According to r2SCAN+rVV10 on r2SCAN geometries, cleavage fracture on a (111) plane decorated with Rh_Ir substitutional defects in iridium [Fm-3m] (rhodium sheet concentration 3.91/nm², equivalent to 1 in every 4 primitive planar cells, neutral supercell, split at an interlayer distance of 2.22 Å) (remark: not checked against measurements) has a change in the rigid work of separation per Rh atom (from the pure crystal's) of -0.01 eV, a peak traction (in rigid separation, estimated at r2SCAN's peak opening) of 44.4 GPa and a relative change in the peak traction (from the pure crystal's, estimated at r2SCAN's peak opening) of -1.5 %.